Crystal	System	Theory	Result
the product complex of the gas-phase ligand exchange WO2Cl2 + Ga(CH3)3 → WO2(CH3)Cl + Ga(CH3)2Cl	singlet	ωB97X-D3(BJ)	interatomic distance R(W-Cl) for the bond cleaved during the reaction 2.67 Å; MBO of the W–Cl bond that breaks in the reaction 0.46; interatomic distance R(Ga-C) for the bond cleaved during the reaction 4.11 Å; MBO of the Ga–C bond that breaks in the reaction 0.00; W–C distance (bond formed in the reaction) 2.11 Å; W-C Mayer bond order (bond formed by the reaction) 1.10
activated complex in the gas-phase protolytic reaction between W(NH2)2Cl4 and NH3 that yields W(NH2)3Cl3 and HCl	singlet pathway, elementary step 2 of 2	ωB97X-D3(BJ)	interatomic distance R(W-Cl) for the bond cleaved during the reaction 4.07 Å; MBO of the W–Cl bond that breaks in the reaction 0.07; interatomic distance R(H-N) for the bond cleaved during the reaction 1.42 Å; MBO of the H–N bond that breaks in the reaction 0.29; W–N distance (bond formed in the reaction) 2.05 Å; W-N Mayer bond order (bond formed by the reaction) 0.90